Simulation summary

## solid Ga(C5H7O3)3 (C5H7O3 has SMILES COC(=O)C=C(C)[O-]), molecular solid, space group: P-1, formula units per primitive cell: 2, packing: hypothetical, from the Al analog
r²SCAN-D4//rev-vdW-DF2 results
remark: the same calculation in rev-vdW-DF2 missed its lab check on differences between like compounds
sublimation enthalpy ΔH_sub at 298 K: 130.9 kJ/mol

## sublimation Al2(NMe2)4(Me)2(s) → Al2(NMe2)4(Me)2(g), ordered P21/c representation of a disordered molecular crystal, 4-formula-unit primitive cell, hypothetically packed as in the analogous Ga compound
rev-vdW-DF2 results
remark: this method missed its lab check on differences between like compounds; this functional's sublimation energies depend on the pseudopotentials
sublimation enthalpy ΔH_sub at 298 K: 103.6 kJ/mol

## the sublimation 1/2 Ga2(C3H7S)6(s) → GaC9H21S3(g) (C3H7S has SMILES CC(C)[S-]), molecular crystal, space group P-1, 1 formula unit per primitive cell, hypothetical packing copied from the Al analogue, an ordered model of a disordered crystal
r²SCAN-D4//rev-vdW-DF2 results
remark: the same calculation in rev-vdW-DF2 missed its lab check on differences between like compounds
sublimation enthalpy ΔH_sub at 298 K: 132.4 kJ/mol

## the sublimation 1/2 In2(C8H18As)2(Et)4(s) → InAsC12H28(g) (C8H18As has SMILES CC(C)(C)[As-]C(C)(C)C), molecular crystal, space group P2/c, 2 formula units per primitive cell
r²SCAN-D4//rev-vdW-DF2 results
remark: the same calculation in rev-vdW-DF2 missed its lab check on differences between like compounds
sublimation enthalpy ΔH_sub at 298 K: 158.1 kJ/mol

## solid Mo(C4H7)(C5H5)(CO)2 (C4H7 has SMILES C=C([CH2-])C), molecular crystal, space group P21/c, 4 formula units per primitive cell, hypothetical packing copied from the Cr analogue
rev-vdW-DF2 results
remark: this method missed its lab check on differences between like compounds; this functional's sublimation energies depend on the pseudopotentials
sublimation enthalpy ΔH_sub at 298 K: 95.4 kJ/mol